DFT results

Q: What does HSE06 on r²SCAN geometries give for an O atom (bonded to 3 Ga; 3.76 Å from the defect) at an O vacancy holding one H (charge +1; as H on metal; the missing O was bonded to 1 In and 2 Ga; nearest metals Ga at 1.9 Å, In at 2.3 Å, Ga at 2.8 Å, In at 3.5 Å and In at 3.6 Å) in In-Ga-O in the amorphous phase (In:Ga at. ratio 1:1) (remark: such values missed their lab check; a learned potential made the glass)?
A: The C_Q(¹⁷O) is 5.15 MHz.

Q: What does r²SCAN give for an O atom (bonded to 1 In, 2 Ga and 1 Zn; 3.06 Å from the defect) at interstitial H (charge +1; as a hydroxyl; nearest metals Ga at 2.4 Å, Ga at 2.4 Å, Zn at 2.4 Å, Ga at 2.8 Å and Zn at 3.1 Å) in amorphous 1:4:1 indium-gallium-zinc oxide (remark: such values missed their lab check; a learned potential made the glass)?
A: The C_Q(¹⁷O) is 2.54 MHz and the EFG asymmetry parameter η is 0.78.

Q: What does r²SCAN give for an O atom (bonded to 1 In, 1 Ga and 1 Zn; 2.97 Å from the defect) at an O vacancy with one H 2.1 Å away (charge -1; as H on metal; the missing O was bonded to 2 In and 2 Zn; the metals nearest to the vacant site are In at 1.4 Å, Zn at 2.2 Å, Zn at 2.6 Å, Zn at 2.7 Å and In at 2.7 Å) in amorphous 5:1:6 indium-gallium-zinc oxide (remark: such values missed their lab check; a learned potential made the glass; the structure isn't a minimum in HSE06; it may ionize in a larger cell; metals trap two of the electrons, and in HSE06 such forms are almost never as stable as charge +1)?
A: The C_Q(¹⁷O) is 3.77 MHz and the EFG asymmetry parameter η is 0.77.

Task: estimate the HSE06 on r²SCAN geometries result for an O atom (bonded to 3 Ga at 1.87 to 1.89 Å) in amorphous In-Ga-Zn oxide (In:Ga:Zn = 1:2:1) (defect-free, quenched sample 6) (remark: such values missed their lab check; a learned potential made the glass).
Answer: C_Q(¹⁷O) 6.51 MHz

Q: What does r²SCAN give for an O atom (bonded to 2 In and 2 Zn; 3.07 Å from the defect) at two interstitial H from a split H2 (charge 0; as one H on metal and a hydroxyl; the metals nearest to either H are Zn at 1.7 Å, Zn at 2.0 Å, In at 2.5 Å, In at 2.6 Å and In at 2.6 Å) in amorphous In-Ga-Zn oxide (In:Ga:Zn = 5:1:3) (remark: such values missed their lab check; a learned potential made the glass)?
A: The C_Q(¹⁷O) is 3.14 MHz and the EFG asymmetry parameter η is 0.54.

Task: estimate the r²SCAN result for an O atom (bonded to 1 In and 2 Zn; 1.98 Å from the defect) at interstitial H (charge +1; as a hydroxyl; nearest metals Zn at 2.5 Å, In at 2.6 Å, In at 2.7 Å, In at 2.9 Å and In at 3.1 Å) in amorphous In-Zn oxide (In:Zn = 5:1) (remark: such values missed their lab check; a learned potential made the glass).
Answer: C_Q(¹⁷O) 3.18 MHz and EFG asymmetry parameter η 0.28

Task: estimate the HSE06 on r²SCAN geometries result for an O atom (bonded to 3 Ga at 1.85 to 1.87 Å) in amorphous Ga-Zn oxide (Ga:Zn = 5:1) (defect-free, quenched sample 8) (remark: such values missed their lab check; a learned potential made the glass).
Answer: C_Q(¹⁷O) 6.22 MHz

Q: What does r²SCAN give for an O atom (neighbours Ga at 1.82 Å (which has 4 O), Zn at 1.92 Å (4 O), Zn at 1.94 Å (5 O); 2.74 Å from the defect) at interstitial H (charge -1; as H on metal; nearest metals Ga at 1.6 Å, Ga at 2.7 Å, Zn at 2.8 Å, Zn at 3.0 Å and Ga at 3.0 Å) in Ga-Zn-O in the amorphous phase (Ga:Zn at. ratio 2:1) (remark: such values missed their lab check; a learned potential made the glass; usually not the lowest form at this charge; includes a lasting rearrangement of the glass)?
A: The C_Q(¹⁷O) is 3.91 MHz and the EFG asymmetry parameter η is 0.53.

Q: What does HSE06 on r²SCAN geometries give for an O atom (bonded to 3 Ga; 2.96 Å from the defect) at interstitial H (charge -1; as a hydroxyl; nearest metals Ga at 2.5 Å, Ga at 2.6 Å, Ga at 2.9 Å, Ga at 3.2 Å and Ga at 3.2 Å) in non-crystalline Ga2O3 (remark: such values missed their lab check; a learned potential made the glass; it may ionize in a larger cell; metals trap two of the electrons)?
A: The C_Q(¹⁷O) is 5.92 MHz.

Task: estimate the r²SCAN result for an O atom (bonded to 3 Ga and 1 Zn; to 2 Ga and 1 Zn without the defect; 3.81 Å from the defect) at interstitial H (charge -1; as a hydroxyl; nearest metals Zn at 2.6 Å, Ga at 2.6 Å, Zn at 2.7 Å, Zn at 2.8 Å and Ga at 2.9 Å) in Ga-Zn-O in the amorphous phase (Ga:Zn at. ratio 1:1) (remark: such values missed their lab check; a learned potential made the glass; metals trap two of the electrons).
Answer: C_Q(¹⁷O) 1.55 MHz and EFG asymmetry parameter η 0.29

Task: estimate the HSE06 on r²SCAN geometries result for an O atom (bonded to 2 In and 2 Ga; 2.79 Å from the defect) at interstitial H (charge +1; as a hydroxyl; nearest metals Ga at 2.4 Å, In at 2.6 Å, Ga at 2.7 Å, Ga at 2.7 Å and In at 3.2 Å) in amorphous 3:2:1 indium-gallium-zinc oxide (remark: such values missed their lab check; a learned potential made the glass).
Answer: C_Q(¹⁷O) 3.47 MHz

Task: estimate the r²SCAN result for an O atom (bonded to 2 In and 2 Zn; 2.97 Å from the defect) at an O vacancy holding one H (charge +1; as H on metal; the missing O was bonded to 3 In and 1 Zn; nearest metals In at 2.1 Å, In at 2.2 Å, Zn at 2.6 Å, In at 2.7 Å and Zn at 2.9 Å) in amorphous 3:1:1 indium-gallium-zinc oxide (remark: such values missed their lab check; a learned potential made the glass).
Answer: C_Q(¹⁷O) 3.24 MHz and EFG asymmetry parameter η 0.70